Computed values

r2SCAN predicts that ScNiLiAl (space group Imm2, No. 44) has a bulk modulus of 94 GPa.
BEEF-vdW gives a (11-20) slab of CoAuIn3 (space group P3m1, No. 156) (6.7 Å film) an electron work function of 4.49 eV.
SOGGA predicts that La2Pd5Zn2 (space group P4/mmm, No. 123) has a density of states within about 0.4 eV of the Fermi energy of 0.445 states/eV per atom.
r2SCAN predicts that V3CrSnTe8 (space group R3m, No. 160) has a density of states within about 0.4 eV of the Fermi energy of 0.312 states/eV per atom, a degree of spin polarisation around EF of 64.10 % and a highest spin magnetic moment among all atomic sites of 3.336 μB.
MACE-MPA-0 (machine-learned potential) gives sodium at the zinc position in spinel zinc gallium oxide (space group Fd-3m, No. 227) (1 in 8) a ΔE_sub of 0.94 eV.
B3LYP gives GaAl3P3Sb (space group R3m, No. 160) a calculated largest energy gap near the Fermi level of 1.854 eV, a calculated HOMO-LUMO energy gap ΔEHL of 1.854 eV, a Voigt–Reuss–Hill shear modulus of 47.59 GPa, an E_VRH of 116.8 GPa, an elastic stiffness coefficient c11 of 140.9 GPa and an elastic stiffness coefficient c12 of 39.65 GPa.
r2SCAN gives a neutral Rh vacancy in Ta5NbRh2 (space group P-4m2) (32-atom cell, from the pure elements) an E_form of 5.31 eV.
MS0 gives Y2CoNiB2N2 (space group P-4m2, No. 115) a density of states within about 0.4 eV of the Fermi energy of 0.310 states/eV per atom.
PET-OMAD-S (machine-learned potential) gives a (0 1 0) slab of Ag5Cu (space group Amm2, No. 38) (5.6 Å film) a γ_surf of 1.22 J/m2.
DD-PBE0 gives a neutral Sc vacancy in Sc2MnTeO8 (space group Cmmm) (24-atom cell) a calculated HOMO-LUMO energy gap ΔEHL of 0.956 eV, a net spin magnetic moment per cell of 3 μB and a highest spin magnetic moment among all atomic sites of 2.416 μB.
r²SCAN+D3(BJ)-ATM predicts that a neutral Nb vacancy (next to 12 Nb and 2 W) in Nb5W (space group Cmmm) (24-atom cell) has a density of states within about 0.4 eV of the Fermi energy of 1.131 states/eV per atom.
PET-MAD-S 1.6+D3(BJ) (machine-learned potential) predicts that MgSnAt4 (space group C2/m, No. 12) has a frequency of the lowest Γ-point optical mode (negative values denote imaginary frequencies) of 31.29 1/cm.